DFT results

We ran r²SCAN on Y4HfZn5 [P4/mmm] and found that its 450 nm reflectance is 50 %, its 550 nm reflectance is 50 %, its 633 nm reflectance is 49 % and its 650 nm reflectance is 50 %.